Task: estimate the DFT-r2SCAN result for Ag<sub>2</sub>ZnGa<sub>2</sub>S<sub>5</sub> (space group #8) (-0.5% isotropic strain within the (001) plane).
Answer: distance from silver to the furthest atom in its first coordination sphere 2.555 Å and lattice strain Δd/d<sub>0</sub> of the (001) planes 0.586 %

Q: What does DFT-r2SCAN give for Ag<sub>7</sub>Pb<sub>3</sub> (space group #12) (under an applied pressure of 10 GPa)?
A: The distance from silver to the furthest atom in its first coordination sphere is 3.135 Å and the volume strain ε<sub>V</sub> is -10.04 %.

Task: estimate the DFT-r2SCAN result for Ag2SiO3 (space group P212121) (-1.6% uniaxial strain along [010]).
Answer: distance from silver to the furthest atom in its first coordination sphere 2.882 Å and average transverse strain 0.671 %

Task: estimate the DFT-r2SCAN result for Ni<sub>3</sub>AgSb<sub>2</sub>Bi (space group #8) (uniaxial strain ε = -0.75% along [001]).
Answer: distance from silver to the furthest atom in its first coordination sphere 3.334 Å and average transverse strain 0.289 %

Task: estimate the DFT-r2SCAN result for NiAg<sub>2</sub>CuO<sub>4</sub> (space group #10) (+1% isotropic strain within the (001) plane).
Answer: distance from silver to the furthest atom in its first coordination sphere 2.084 Å and lattice strain Δd/d<sub>0</sub> of the (001) planes -0.485 %

Task: estimate the DFT-HSE06 result for Rb2K2AgAuP2 (space group Pm) (-0.75% biaxial strain in the (010) plane).
Answer: distance from silver to the furthest atom in its first coordination sphere 2.450 Å and lattice strain Δd/d<sub>0</sub> of the (010) planes 0.709 %

Q: What does DFT-r2SCAN give for Y<sub>2</sub>CuAgSe<sub>4</sub> (space group #6) (-1.2% isotropic strain within the (001) plane)?
A: The distance from silver to the furthest atom in its first coordination sphere is 2.654 Å and the lattice strain Δd/d<sub>0</sub> of the (001) planes is 1.076 %.

Q: What does DFT-r2SCAN give for NiPtAg<sub>4</sub>Cu<sub>10</sub> (space group #6) (uniaxial strain ε = -3% along [001])?
A: The distance from silver to the furthest atom in its first coordination sphere is 2.854 Å and the average transverse strain is 0.981 %.